First-principles data

interstitial N at the (111) twin boundary in MnP-type NiSi, 2.63 solute atoms per nm² by r2SCAN meta-GGA -> nearest-neighbor N-Si distance (shortest) 1.81 Å, nearest-neighbor N-Ni distance (shortest) 2.02 Å, Bader charge on the nitrogen solute -1.96 e, expansion normal to the boundary relative to the clean boundary 0.06 Å
rhodium silicide (RhSi) (Pnma), N bound to the Rh vacancy, N next to 3 Si and 1 Rh by r2SCAN meta-GGA -> shortest N-Si interatomic distance 1.75 Å, shortest N-Rh interatomic distance 2.27 Å, off-centre distance of nitrogen from the closest ideal rhodium site (vacated) 1.18 Å